Computed values

* bare Ru(0001) surface relative to amorphous SiO₂ with 4.1 OH nm⁻², initial uptake of tetrakis(ethylmethylamido)hafnium after the inhibitor butanal (100 Pa; a full layer wherever it stays), precursor at 10 Pa: transition-state theory on optB88-vdW//r2SCAN+rVV10 (no better than guessing on published processes) (remark: r2SCAN+rVV10 missed its lab check on sticking probabilities; first steps on ideal surfaces, not a film's selectivity; one patch of a glass that a learned potential made; the slab has a lower form; this approach missed its lab check on selectivity; uptake on Ru(0001) may be too high; uptake on SiO2 may be too high) log10 of the uptake rate on Ru(0001) over that on SiO2 (150 °C) -13.4, log10 of the uptake rate on Ru(0001) over that on SiO2 (250 °C) -12.9, log10 of the uptake rate on Ru(0001) over that on SiO2 (350 °C) -12.5